First-principles data

Crystal; Symmetry; Case; Functional; Remark; Result
the aqueous cleavage of the Si-N bond of SiF2-NH in the ring SiF2NH(SiH2NH) (a cluster model of silicon nitride) by HF with H3O⁺; -; 3 further explicit waters, etchant at 1 mol/L, its parts already together, an alternative to the lowest path found, associative path; LC-ωPBE-D3(BJ)/SMD//B3LYP-D4; "this method missed its lab check; a structure keeps a stray imaginary mode; ωB97M-V's Si-N barriers are far below those from measured etch rates"; Gibbs free energy barrier at 25 °C (largest rise from the reactants or any preceding minimum) 36.1 kJ mol⁻¹
Si(110), with one H on each top Si atom, then modified (added HCl: 0.8 per nm²); -; recoil ejection of SiCl from the surface, kick along the outward normal to the group SiCl as a whole, which has 3 Si-Si bonds to the surface and whose Si lies 2.59 Å below the highest atom, 1.25 nm² cell at 0 K; r²SCAN molecular dynamics; "this method missed its lab check on differences between elements' cohesive energies; the threshold for a recoil of one of its atoms alone could be quite different"; "E_th for recoil ejection 10.3 eV; threshold recoil energy as a multiple of the removal energy without relaxation 1.55"
GaAs; -; substitutional Zr on the Ga site, net spin 0 μB at charge +1 and 1 μB at charge 0; DD-r²SCAN; such values missed their lab check; "reorganisation energy λ for q = +1, starting at the q = 0 equilibrium geometry 0.09 eV; electron–phonon coupling strength (Huang–Rhys factor) in charge state +1, from the geometry of charge state 0 4.2; effective phonon energy ħΩ in charge state +1, along the +1/0 configuration coordinate 19 meV; reorganisation energy λ for q = 0, starting at the q = +1 equilibrium geometry 0.09 eV; electron–phonon coupling strength (Huang–Rhys factor) in charge state 0, from the geometry of charge state +1 4.1; effective phonon energy ħΩ in charge state 0, along the +1/0 configuration coordinate 19 meV"
free-standing (011) slab of polar orthorhombic (Pca21) ZrO₂ with 8 cation layers; -; polar axis c, bare; r²SCAN+rVV10; "not checked against measurements; it may have no barrier to the lower form; only metastable; the k-mesh can miss a band edge"; "electron affinity E_vac − E_C (bulk E_C, surface with positive bound polarization charge) 0.96 eV; bulk-referenced electron affinity (negative polarization face) 2.66 eV"
monoclinic Ni₃Sn₄; No. 12; -; HSE; not checked against measurements; "resistivity–mean free path product ρλ, xx component along a, constant-λ approximation 20.0 ×10⁻¹⁶ Ω m²; ρλ product (constant mean free path), yy, along b 10.1 ×10⁻¹⁶ Ω m²; (ρλ)_zz, constant mean free path 16.7 ×10⁻¹⁶ Ω m²; ρ_xz λ in the constant-mean-free-path approximation 4.25 ×10⁻¹⁶ Ω m²; orientation-averaged ρ₀λ figure of merit in the constant-mean-free-path approximation 13.9 ×10⁻¹⁶ Ω m²"
subsurface P interstitial at the Si-terminated (112) surface of tetragonal WSi₂; -; 1.2 P atoms/nm², most stable site 2.15 to 4.3 Å deep; rev-vdW-DF2; metastable, as a structure with a displaced host atom lies over 1 eV lower; "P height above the topmost atoms of the clean surface -4.03 angstrom; P–Si NN distance 2.10 angstrom; P–W NN distance 2.19 angstrom; net Bader charge of P -1.32 e"
α-cristobalite SiO₂(101) with a single-silanol density of 4.9 nm⁻²; -; band of the O-H stretch of weakly hydrogen-bonded OH bonded to Si (one mode per cell) at the reacting site after the step O-SiMe3* + SiH2Cl2 → O-SiH2Cl* + SiMe3Cl (earlier: SiMe3(NMe2) binds at O-H and loses NMe2 as HNMe2), 1.6 nm² cell; GGA-PBEsol; "not checked against measurements; the product may have lower forms; rough, from few k-points"; in-plane infrared intensity I_x + I_y per cell 380 km/mol
gas-phase reaction WF6 + Si(OOH)(OSiH3)3 → W(OOSi(OSiH3)3)F5 + HF; -; "second reactant: a molecular model of a hydroperoxide; surface modeled: silica"; PW6B95-D3(BJ)//ωB97X-D3(BJ); "not checked against measurements; the new group bends back onto the metal, which a surface may not allow"; enthalpy change from reactants to products at 298 K -3.1 kJ mol⁻¹
amorphous HfO2 on amorphous InGaZn4O7; -; "interstitial H (charge +1; 1.8 Å into the amorphous HfO2 from the interface; nearest its centre are H at 0.0 Å, O at 1.0 Å and O at 1.7 Å) in a stack"; PBEsol on HSE06 geometries; "atoms' shifts narrowly missed their lab check; one small model of the interface"; "initial-state O 1s XPS shift produced by the defect at a single atomic site 1.0 Å from its center 1.28 eV; initial-state O 1s XPS shift produced by the defect at a single atomic site 1.7 Å from its center 0.41 eV; initial-state O 1s XPS shift produced by the defect at a single atomic site 2.4 Å from its center 0.06 eV; initial-state Hf 4f XPS shift produced by the defect at a single atomic site 2.4 Å from its center 0.18 eV; initial-state O 1s XPS shift produced by the defect at a single atomic site 2.6 Å from its center 0.15 eV; defect-induced Hf 4f core-level binding energy shift (initial-state approximation, single atom at 2.6 Å from the defect centre, lower-valued of 2 groups there) 0.21 eV"
a-In–Ga–Zn–O with cation ratio In:Ga:Zn = 1:3:2; -; In atom (bonded to 6 O at 2.08 to 2.42 Å), defect-free, quenched sample 8; r²SCAN; "such values missed their lab check, which had only other elements; a learned potential made the glass"; "quadrupole coupling constant C_Q of ¹¹⁵In -109 MHz; EFG asymmetry parameter η 0.81"
cubic ZrN; No. 225; in biaxial tension in (110), equal strains in the plane, free along its normal; GGA-PBEsol; past the first instability in r2SCAN; "true stress averaged over the two in-plane directions at ε_biax = 22% 51.8 GPa; true stress averaged over the two in-plane directions at ε_biax = 24% 52.1 GPa; true stress averaged over the two in-plane directions at ε_biax = 26% 51.9 GPa; true stress averaged over the two in-plane directions at ε_biax = 28% 50.9 GPa"
hydrogen transfer from cyclo[CH₂CH₂CH₂CH₂CHCH]* to the Si-terminated hexagonal-phase MoSi₂(101̄1) surface, giving cyclo[CH₂CH₂CH₂CHCHCH]* + H*; -; -; harmonic transition-state theory on RPBE//rev-vdW-DF2; -; "log10 k_f(200 °C) in s⁻¹ -4.1; log10 k_f(300 °C) in s⁻¹ -1.1; log10 k_f(400 °C) in s⁻¹ 1.0; base-10 logarithm of the per-site reverse rate constant in s⁻¹ at 300 °C and unit coverages 3.4; log10 of the reaction probability per gas-surface collision at 300 °C -15.2"
rutile GeO2 (P42/mnm) with Ti on 4.17% of the Ge sites (1.5×10²¹ cm⁻³); -; periodic array of neutral dopants, at the undoped r2SCAN lattice, no spin-orbit coupling; r²SCAN; not checked against measurements; cell volume times rms matrix element of the dopant potential between conduction states separated by 0.73 Å⁻¹ and lying 1.54 eV from the band edge 48 eV Å³
the reaction Mo(PhMe)2* + O* → Mo(cyclo[C(CH2)CHCHCHCHCH])(PhMe)* + OH* on Mo(110); -; -; harmonic transition-state theory on optB88-vdW//rev-vdW-DF2; "the same calculation in rev-vdW-DF2 missed its lab check on barriers; an adsorbate's ring lies on the surface, and has nearly left its metal"; base-10 logarithm of the per-site reverse rate constant in s⁻¹ at 300 °C and unit coverages -16.0
amorphous Ga-Zn oxide (Ga:Zn = 1:2); -; "O atom (bonded to 1 Ga and 2 Zn; 3.11 Å from the defect) at an O vacancy (charge 0; the missing O was bonded to 1 Ga and 2 Zn; nearest metals Zn at 1.6 Å, Zn at 1.6 Å, Ga at 1.6 Å, Zn at 3.3 Å and Zn at 3.4 Å)"; HSE06 on r²SCAN geometries; "such values missed their lab check; a learned potential made the glass; the sign means little, as η is near 1"; nuclear quadrupole coupling constant C_Q of ¹⁷O -3.95 MHz
3C-SiC; -; Si-on-C antisite, 3C polytype, charge +1, spin 1/2, about Cs symmetry, nucleus: C with 4 Si at 1.88 to 1.90 Å, 3.1 Å from the atom with the most spin, mean of 2 alike; HSE; -; "¹³C isotropic hyperfine parameter a_iso 7.35 MHz; axial component b of the carbon-13 hyperfine tensor (A∥ = a + 2b) 5.17 MHz; local spin population from Voronoi analysis 0.047 electrons; net s-electron spin within the atom's projector augmented-wave sphere 0.002 electrons; site-projected net spin of p character (PAW sphere) 0.028 electrons"
scission of surface-bound CHCHCCHCC into surface-bound CCHCC and C₂H₂ on Ir(100); -; -; optB88-vdW//rev-vdW-DF2; not checked against measurements; reaction energy for separately adsorbed reactants and products 0.06 eV
non-crystalline In-Ga oxide of metal composition In:Ga = 1:5; -; Ga atom (bonded to 4 O at 1.82 to 1.89 Å) (the 5th highest in coupling of 5 such), defect-free, quenched sample 6; HSE06 on r²SCAN geometries; "such values missed their lab check; a learned potential made the glass"; nuclear quadrupole coupling constant C_Q of ⁷¹Ga -18.4 MHz
Sn-for-Ti substitution at the (113) twin boundary of C54-TiSi₂; -; 1.4 solute atoms per nm², with a the shortest axis and c the longest; r²SCAN; -; "minimum Sn-Si distance 2.72 angstrom; minimum Sn-Ti distance 2.84 angstrom; QTAIM (Bader) atomic charge of the Sn solute 0.17 e; grain boundary expansion relative to the clean boundary, measured along the boundary normal 0.13 angstrom"
rhombohedral Bi₂Se₃; -; interstitial C atom; HSE; "a lower state may be missing; spin-orbit coupling matters here, and is left out; this method missed its lab check"; "(4+/3+) transition level above the valence band 0.55 eV; (4+/3+) transition level below the conduction band 0.29 eV"
phosphorus at a Σ = 27 (115)[11̄0] symmetrical tilt boundary in an fcc copper bicrystal; -; substituting on the most compressed Cu site, one solute atom per 1.00 nm²; r²SCAN; this method missed its lab check; ΔE_seg (bulk Cu substitutional reference, negative = exothermic segregation) -0.16 eV
(111) face of bare aluminum; -; ordered monolayer of the thiol C10H5F17S (R-SH → RS* + ½ H2, R = 1H,1H,2H,2H-perfluorodecyl), 2.9 molecules per nm², 1 per cell; BEEF-vdW on rev-vdW-DF2 geometries; "not checked against measurements; a thicker slab binds a little more weakly"; per-molecule reaction energy ΔE_r (from the uncoated surface and gaseous reactant, ΔE_r < 0 favorable) -1.68 eV
HfZrO₄; No. 7; substitutional Al on the Zr site complexed with substitutional Al on the Zr site, polar orthorhombic phase, Hf and Zr in alternate (001) planes, charge -1, spin 1/2, about C1 symmetry; HSE; this charge is never the stable one; "sum of Al atomic spin populations -0.01 electrons; sum of Hf atomic spin populations -0.01 electrons; sum of O atomic spin populations 1.02 electrons; sum of Zr atomic spin populations 0.00 electrons"
the reaction SiH2Cl2* → SiH2Cl* + Cl* on Ru/Si-terminated CsCl-type RuSi(110) precovered with 12.3 O per nm²; -; 0.97 nm² cell; harmonic transition-state theory on rev-vdW-DF2; "this method missed its lab check on clean surfaces' barriers; the layer has a lower arrangement that the search missed; the surface itself rearranges; the layer rearranges into a higher form than its reference, and a lower one may exist; the search may have missed a lower arrangement of the layer; may include a further rebuilding of the surface; only an estimate, as no saddle converged"; decadic logarithm of the reactive sticking coefficient at 300 °C in the absence of blocking by the layer -18.2